## (110) surface of niobium carrying 3.3 Br per nm² on the terrace, etch step *NbBr + *Br → NbBr2(g) (the Nb is an adatom, and takes Br from the terrace), in-plane supercell area: 1.23 nm2
RPBE//r²SCAN+rVV10 results
remark: not checked against measurements; the open-shell product is less sure
ΔE_r for forming the separated products: 3.75 eV
E_des of the gaseous product: 3.87 eV

## diamond cubic silicon, point defect Hf_i, charge +2, spin 1, about C3v symmetry, nucleus: Si with 4 Si at 2.33 to 2.44 Å and 1 Hf at 2.56 Å, 2.56 Å from the atom with the most spin
r²SCAN on HSE06 geometries results
remark: the ground state is unsure
net spin within the atom's Voronoi cell: 0.076 electrons